First-principles data

With scalar-relativistic CCSD(T), we obtain for an isolated neutral Pd–La atom pair (lowest electronic state found, relative to the separate atoms) (remark: not checked against measurements) a pair potential V(r) at r = 1.2 Å of 99.97 eV, a pair potential V(r) at r = 1.3 Å of 61.47 eV, a pair potential V(r) at r = 1.4 Å of 37.41 eV, a pair potential V(r) at r = 1.5 Å of 22.16 eV, a pair potential V(r) at r = 1.6 Å of 12.33 eV and a pair potential V(r) at r = 1.8 Å of 2.010 eV.
With scalar-relativistic r²SCAN, we obtain for an isolated neutral F–S atom pair (lowest electronic state found, relative to the separate atoms) (remark: not checked against measurements) a pair potential V(r) at r = 0.1 Å of 10714.0 eV, a pair potential V(r) at r = 0.125 Å of 7523.5 eV, a pair potential V(r) at r = 0.15 Å of 5559.3 eV, a pair potential V(r) at r = 0.2 Å of 3308.7 eV, a pair potential V(r) at r = 0.25 Å of 2091.4 eV and a pair potential V(r) at r = 0.3 Å of 1381.6 eV.